r²SCAN+rVV10 gives amorphous Hf50Ti33W17 oxide (remark: a learned potential made the glass; this method failed its lab check; its conductivities tend to be low) a Allen-Feldman thermal conductivity (600 K) of 0.887 W/(m K). r²SCAN+rVV10 predicts that glassy Si0.49Al0.34Ca0.17O1.66 (remark: a learned potential made the glass; this method failed its lab check; its conductivities tend to be low) has a Allen-Feldman thermal conductivity (600 K) of 1.13 W/(m K).